Simulation summary

When Ti on Hf's site next to interstitial H in HfO2 in Pca21 (charge -3, spin 1, about C1 symmetry, nucleus: H with 2 Hf at 1.96 to 1.97 Å and 2 O at 2.15 to 2.17 Å, part of the defect, 2.62 Å from the atom with the most spin) is calculated with hybrid DFT (HSE06) (remark: the electron may be partly the host's own), the A_iso(¹H) is -1.23 MHz, the ¹H dipolar hyperfine coupling T (A∥ = a_iso + 2T) is 4.30 MHz, the Voronoi atomic spin population ρ is 0.021 electrons and the l = 0 projected spin population in the atom's PAW sphere is -0.001 electrons.